hexagonal BN, -2.25% biaxial strain parallel to (0001), zero out-of-plane strain by rev-vdW-DF2 → mean electron mass 0.53 electron masses
defect chalcopyrite HgGa2Se4 by GLLB-SC → mean electron mass 0.14 electron masses
BaPbSn2O6 (barium lead tin oxide) in Imm2 by GGA-PBEsol → mean electron mass 0.52 electron masses
KNaAgI3 (potassium sodium silver iodide) in Pmm2 by SCAN → mean electron mass 0.30 electron masses
Li1 N3 Si2 in Cmc21 by revPBE → mean electron mass 0.60 electron masses
ZnSnO3 (zinc tin oxide) in R3c, (0001)-plane biaxial strain: +3% by PBE+D3(BJ) → mean electron mass 0.16 electron masses
MgZnSe2 (magnesium zinc selenide) in P3m1 by MS2 → mean electron mass 0.16 electron masses
Pb3ZrTi2O9 in Pmm2, +1% biaxial strain in the (001) plane by GGA-PBEsol (remark: doubtful) → mean electron mass 1.07 electron masses
Ga4 Ge1 S8 in C2/m by PBE+D3(BJ) → mean electron mass 0.15 electron masses
Mo1 S2 Se6 W3 in P3m1, +1.2% axial strain in the [11-20] direction by rev-vdW-DF2 (remark: doubtful) → mean electron mass 0.55 electron masses
Ga2 S1 Se1 in P3m1 by PBE+D3(BJ) → mean electron mass 0.17 electron masses
LiBiO3 in C2/c by mBJ → mean electron mass 0.59 electron masses
Cu1 Lu3 S3 Te2 in P-62m by GGA-PBE → mean electron mass 0.54 electron masses
Be1 Cd1 S1 Se1 in P3m1 by vdW-DF-cx → mean electron mass 0.15 electron masses
Br1 I1 K1 Li1 in R3m, at 1.5 GPa by GGA-PBEsol → mean electron mass 0.35 electron masses
InGaAl3N5 (indium gallium aluminum nitride) in R3m, +2% biaxial strain parallel to (0001), zero out-of-plane strain by r²SCAN → mean electron mass 0.22 electron masses